{"formula": "AgNbO3 (silver niobate)", "sg": "Cmcm", "case": "uniaxial strain ε = +0.5% along [001]", "experiment": "unstrained AgNbO3 (perovskite type): density = 6.782 g/cm³ (X-ray cell volume)", "xc": "DFT (PBEsol)", "unit cell dimension a [angstrom]": 7.735, "cell parameter along the b axis [angstrom]": 7.811, "lattice parameter c [angstrom]": 7.884, "calculated density [g cm⁻³]": 6.938, "average nearest-neighbor distance [angstrom]": 2.078, "minimum first-shell coordination distance d_min of Ag [angstrom]": 2.351}
{"formula": "CdZn2OTe2", "sg": "Cm", "xc": "DFT (PBEsol)", "V/N [Å³/atom]": 22.8}
{"formula": "Sc2GeSiO7", "sg": "Cm", "xc": "MACE-MPA-0 (machine-learned potential)", "VRH shear modulus G [GPa]": 59.84, "Young's modulus E in the Hill approximation [GPa]": 158.2, "isotropic Poisson ratio (VRH)": 0.322, "longitudinal wave velocity of the polycrystalline aggregate [km s⁻¹]": 7.851, "shear sound speed (polycrystalline) [km s⁻¹]": 4.022, "elastic Debye temperature θD [K]": 580.3}
{"formula": "Mg6ZnO7", "sg": "R-3m", "case": "+2% uniaxial strain along [11-20]", "xc": "DFT (PBE)", "calculated electronic band gap [eV]": 3.45}
{"formula": "rock-salt lead sulfide", "experiment": "band gap = 0.41 eV (cubic, 298 K)", "xc": "GW (G0W0@PBE)", "calculated electronic band gap [eV]": 0.87}
{"formula": "Rb2TeCl6", "sg": "Fm-3m", "case": "at 1 GPa", "xc": "DFT (PBEsol)", "calculated lowest direct bandgap [eV]": 2.619}
{"formula": "GaInLu2O6", "sg": "P-3m1", "xc": "MACE-MPA-0+D3(BJ) (machine-learned potential)", "V/N [Å³/atom]": 13.4}
{"formula": "CuNiCo2", "sg": "I4/mmm", "xc": "TPSS", "net magnetization [Bohr magnetons per atom]": 0.97}